* C13H17Br2N5O2Pt (P-1): HSE06+D3(BJ) (remark: doubtful: the cell isn't fully relaxed) volume 11.2 Å³ per atom
* SnBr2 (Pnma), -1.5% uniaxial strain along [001]: r2SCAN+rVV10 volume 31.1 Å³ per atom